Simulation summary

DFT (r2SCAN) predicts that AuIr2LuY2Mg3 [Amm2] has a mean interatomic distance between lutetium and its 11 nearest neighbouring atoms of 3.131 Å.